Computed values

crystal & theory & remark & result & measured \\
\hline
C2/m NbSb2(20-1) on P63/mmc MoSe2(0001) & r2SCAN+rVV10 & this method failed a lab check: work of separation & interface separation energy 0.37 J m-2 & - \\
Al/CdTe(110) contact & r2SCAN with HSE06 band edges & this method failed a lab check: a barrier's change between two contacts on one III–V crystal; this method failed a lab check: a barrier's change between two nitrides or other such compounds on Si or Ge & n-type Schottky barrier 0.20 eV; p-type Schottky barrier 1.04 eV & Al on CdTe: Schottky barrier for electrons 0.76 eV (300 K, vacuum cleaved, photoresponse), Schottky barrier for holes 0.68 eV (interface Fermi level relative to valence-band maximum) \\
P-4m2 Si$_{3}$Ge(110) [diamond structure (100)]/I-42d MgGeP$_{2}$(100) junction, lattice match 2 & r2SCAN+rVV10 & - & minimum distance across the interface 2.32 Å & - \\
crystalline V$_{3}$Ru/a-Al$_{2}$O$_{3}$ gate stack, with 2 interfacial O atoms per nm² & DFT-r2SCAN & a learned potential made the glass; this method failed its lab check & WF_eff 4.024 eV & - \\
P63cm YInO3(10-10) on C2/c Lu2SiO5(10-1) & r2SCAN+rVV10 & - & interface separation energy 2.31 J m-2; minimum interfacial distance 2.14 Å; interfacial dipole energy -1.63 eV & - \\
IrV/a-HfSiO$_{4}$ gate stack & DFT-r2SCAN & a learned potential made the glass & work function of the metal surface exposed by separating the interface 4.153 eV; ideal work of separation with unrelaxed surfaces 1.939 J m-2 & - \\
Pm-3m LuPd(110)/Pn-3m Ag$_{2}$O(110) junction & r2SCAN+rVV10 & this method failed a lab check: work of separation & interface separation energy 4.76 J m-2 & - \\
bilayer NbRuTe4 & r2SCAN+rVV10 & this method failed a lab check: work of separation & separation work 0.375 J m-2 & - \\